Computed values

When rhombohedral BaPtF6 [R-3m, No. 166] is calculated with SevenNet-l3i5 (machine-learned potential), the Hill-averaged shear modulus GH is 18.36 GPa, the E_VRH is 48.46 GPa, the C11 is 61.03 GPa, the C12 is 32.17 GPa, the C13 is 30.51 GPa and the C33 is 104.9 GPa.
We ran OFR2 on Au2InGaTe4 [I-42m] and found that its volume per atom is 31.0 Å³/atom.
We ran r²SCAN on HgAl2SeTe3 [P1] and found that its E_f is -0.56 eV per atom.
When monoclinic ScTaO4 [C2/c, No. 15] (with the lattice vectors of LuTaO4) is calculated with r²SCAN (remark: without LO-TO splitting), the top zone-centre optical mode is 779 cm-1.
We ran SevenNet-l3i5 (machine-learned potential) on rhombohedral NiPt [R-3m, No. 166] (with the lattice vectors of RuPt) (remark: without LO-TO splitting) and found that its top zone-centre optical mode is 260 cm-1.
When NbAs [P4/nmm] is calculated with WC, the DOS within ~0.2 eV of EF is 0.436 states/eV per atom and the Fermi-surface average of vF is 3.876 10⁵ m/s.
When TiTa2C2 [Immm] is calculated with SCAN+rVV10, the calculated electronic band gap is 0.00 eV.
When tetragonal LaAg5F8 [I-4m2, No. 119] is calculated with PET-MAD-S 1.6 (machine-learned potential) (remark: without LO-TO splitting), the top zone-centre optical mode is 399 cm-1.
We ran PET-OMAD-S (machine-learned potential) on tetragonal BeLi2Br4 [I-42m, No. 121] and found that its lowest optical phonon frequency at Γ (imaginary shown as negative) is 38.74 cm-1.
We ran rev-vdW-DF2 on tetragonal Ta3In [P4/mmm, No. 123] (+2.4% biaxial strain in (100), no Poisson relaxation) (remark: without LO-TO splitting) and found that its top zone-centre optical mode is 168 cm-1.
When orthorhombic In2TiO5 [Cmcm, No. 63] is calculated with GGA-PBEsol, the E_f is -2.14 eV per atom.
We ran HSE on RbLi2SbBr6 [R-3] and found that its calculated electronic band gap is 3.70 eV.